{"formula": "Ni2Si", "sg": "Pnma", "case": "Co2Si-type structure, axes b < a < c, in tension along [100], other stresses relaxed", "xc": "RPBE", "true stress in tension at 7.5% strain [GPa]": 3.06, "true stress in tension at 10% strain [GPa]": 2.38}
{"formula": "NbAl3", "sg": "#139", "case": "D022 structure, under a constant hydrostatic tension of 2 GPa, in tension along [100], other stresses relaxed, stress and strain counted from the hydrostatic state", "xc": "r2SCAN meta-GGA", "remark": "past the first instability in r2SCAN", "true stress in tension at 15% strain [GPa]": 23.7, "true stress in tension at 15.7% strain [GPa]": 23.8, "true stress in tension at 16.2% strain [GPa]": 23.7, "true stress in tension at 16.9% strain [GPa]": 23.1, "true stress in tension at 17.5% strain [GPa]": 21.0}
{"formula": "PtAl2", "sg": "Fm-3m", "case": "fluorite-type structure, under a constant hydrostatic tension of 2 GPa, in tension along [100], other stresses relaxed, stress and strain counted from the hydrostatic state", "xc": "DFT (PBEsol)", "remark": "past the first instability in r2SCAN", "true stress in tension at 10% strain [GPa]": 7.69, "true stress in tension at 12.5% strain [GPa]": 9.34, "true stress in tension at 15% strain [GPa]": 11.3, "true stress in tension at 17.5% strain [GPa]": 13.3, "true stress in tension at 20% strain [GPa]": 15.3, "true stress in tension at 22.5% strain [GPa]": 17.6}
{"formula": "InP", "sg": "#216", "case": "ordered substitutional alloy with Bi occupying 1/8 of the P sites, neutral In8P7Bi cell of symmetry F-43m, in tension along [111], other stresses relaxed", "xc": "RPBE", "true stress in tension at 13.3% strain [GPa]": 7.64, "true stress in tension at 15% strain [GPa]": 7.44}
{"formula": "Cu", "sg": "#225", "case": "ordered substitutional alloy with Nb occupying 1/16 of the Cu sites, neutral Cu15Nb cell of symmetry Im-3m, in tension along [110], other stresses relaxed", "xc": "DFT (PBEsol)", "true stress in tension at 10% strain [GPa]": 3.09}
{"formula": "TiN", "sg": "Fm-3m", "case": "ordered alloy with F on 1 of 8 N sites, neutral Ti8N7F cell of symmetry Fm-3m, in tension along [100], other stresses relaxed", "xc": "DFT (PBEsol)", "true stress in tension at 1% strain [GPa]": 4.69, "true stress in tension at 2.5% strain [GPa]": 10.7, "true stress in tension at 5% strain [GPa]": 18.5, "true stress in tension at 7.5% strain [GPa]": 23.9, "true stress in tension at 10% strain [GPa]": 26.8, "true stress in tension at 12.5% strain [GPa]": 27.4}
{"formula": "CaO", "sg": "#225", "case": "in tension along [111], other stresses relaxed", "xc": "RPBE", "remark": "past the first instability in r2SCAN", "true stress in tension at 20% strain [GPa]": 33.0, "true stress in tension at 22.5% strain [GPa]": 35.7, "true stress in tension at 25% strain [GPa]": 38.1, "true stress in tension at 27.5% strain [GPa]": 40.2, "true stress in tension at 30% strain [GPa]": 41.8, "true stress in tension at 32.5% strain [GPa]": 43.0}
{"formula": "CuAl2", "sg": "#140", "case": "C16 structure, in tension along [110], other stresses relaxed", "xc": "RPBE", "true stress in tension at 1% strain [GPa]": 1.44, "true stress in tension at 2.5% strain [GPa]": 3.46}
{"formula": "SiO2", "sg": "#92", "case": "α-cristobalite structure, in tension along [100], other stresses relaxed", "xc": "RPBE", "true stress in tension at 20% strain [GPa]": 24.8, "true stress in tension at 22.5% strain [GPa]": 28.3, "true stress in tension at 25% strain [GPa]": 31.7, "true stress in tension at 27.5% strain [GPa]": 35.0, "true stress in tension at 30% strain [GPa]": 37.9, "true stress in tension at 32.5% strain [GPa]": 40.5}
{"formula": "Ru", "sg": "#194", "case": "ordered substitutional alloy with Pt occupying 1/16 of the Ru sites, neutral Ru15Pt cell of symmetry P-6m2, in tension along [0001], other stresses relaxed", "xc": "r2SCAN meta-GGA", "true stress in tension at 1% strain [GPa]": 5.65, "true stress in tension at 2.5% strain [GPa]": 13.6, "true stress in tension at 5% strain [GPa]": 25.4, "true stress in tension at 7.5% strain [GPa]": 34.6, "true stress in tension at 8.8% strain [GPa]": 37.6, "true stress in tension at 10% strain [GPa]": 38.6}
{"formula": "NiAl", "sg": "#221", "case": "in tension along [221], other stresses relaxed", "xc": "DFT (PBEsol)", "remark": "past the first instability in r2SCAN", "true stress in tension at 10% strain [GPa]": 18.5, "true stress in tension at 12.5% strain [GPa]": 20.7, "true stress in tension at 15% strain [GPa]": 22.2, "true stress in tension at 17.5% strain [GPa]": 22.8, "true stress in tension at 20% strain [GPa]": 23.0, "true stress in tension at 22.5% strain [GPa]": 22.7}
{"formula": "Ge3N4", "sg": "#176", "case": "β-Si3N4-type structure, in tension along [2-1-10], other stresses relaxed", "xc": "DFT (PBEsol)", "remark": "past the peak, where the crystal may have given way", "true stress in tension at 17.2% strain [GPa]": 27.6}
{"formula": "RuSi", "sg": "#221", "case": "under a constant hydrostatic pressure of 8 GPa, in tension along [111], other stresses relaxed, stress and strain counted from the hydrostatic state", "xc": "r2SCAN meta-GGA", "true stress in tension at 1% strain [GPa]": 2.48, "true stress in tension at 2.5% strain [GPa]": 6.19, "true stress in tension at 5% strain [GPa]": 11.8, "true stress in tension at 7.5% strain [GPa]": 16.3}
{"formula": "CoAl", "sg": "#221", "case": "under a constant hydrostatic pressure of 4 GPa, in tension along [100], other stresses relaxed, stress and strain counted from the hydrostatic state", "xc": "RPBE", "remark": "past the first instability in r2SCAN", "true stress in tension at 27.5% strain [GPa]": 21.8, "true stress in tension at 30% strain [GPa]": 23.9, "true stress in tension at 32.5% strain [GPa]": 26.3, "true stress in tension at 35% strain [GPa]": 28.9, "true stress in tension at 37.5% strain [GPa]": 31.5, "true stress in tension at 40% strain [GPa]": 33.9}
{"formula": "Al3Sc", "sg": "#221", "case": "L12 structure, in uniaxial strain normal to (100), lateral lattice held", "xc": "r2SCAN meta-GGA", "remark": "past the first instability in r2SCAN", "true stress in tension at 33% strain [GPa]": 19.0, "true stress in tension at 36% strain [GPa]": 18.6}
{"formula": "TaSi2", "sg": "#180", "case": "C40 structure, in tension along [0001], other stresses relaxed", "xc": "DFT (PBEsol)", "remark": "past the first instability in r2SCAN", "true stress in tension at 17.5% strain [GPa]": 37.4, "true stress in tension at 20% strain [GPa]": 37.8, "true stress in tension at 22.5% strain [GPa]": 37.4, "true stress in tension at 25% strain [GPa]": 36.0}